{"formula": "adsorbate-free W(110)", "case": "intact adsorbed benzaldehyde, adsorbate coverage of 0.88 per nm²", "xc": "r²SCAN on r²SCAN+rVV10 geometries", "work function with the adsorbate [eV]": 4.15}